formula	space group	system	functional	average volume per atom [Å^3/atom]
Al3AsP2	I-4m2	biaxially strained by +1% in the (001) plane	DFT-HSE06	21.4
Cu2In intermetallic	C2/c	biaxially strained by +2.4% in the (010) plane	DFT-PBEsol	14.9